formula, functional, remark, static permittivity of the film along the normal
P-6m2 WC(10-10) covered by P4/nmm LaOF(001), r²SCAN+rVV10, this method missed its lab check, 10.7